With LAK on r²SCAN geometries, we obtain for an O atom (bonded to 2 Ga and 1 Zn; 2.49 Å from the defect) at interstitial H (charge -1; as a hydroxyl; nearest metals Ga at 2.4 Å, Zn at 2.5 Å, Zn at 2.5 Å, Zn at 2.9 Å and Ga at 3.1 Å) in underdense amorphous InGaZnO4 of density 5.53 g/cm³ (remark: such values missed their lab check; a learned potential made the glass; it may ionize in a larger cell; metals trap two of the electrons, and in HSE06 such forms are almost never as stable as charge +1; includes a lasting rearrangement of the glass) a NQCC C_Q for ¹⁷O of 5.07 MHz.
Calculations on an N atom (bonded to 2 C and Ti, and to Mg of the surface; N-C 1.46 Å, N-Ti 2.05 Å, N-surface Mg 2.32 Å; one of 2 alike) of intact adsorbed Ti(NMe2)4 on bare (100) face of MgO (surface coverage 0.71 nm⁻²) with HSE06 ΔSCF on r²SCAN+rVV10 geometries (remark: its lab check passed, but had no case like this) yield a N 1s BE (vs. E_vac of the adsorbate-free surface, one-point calibration to experiment) of 402.41 eV.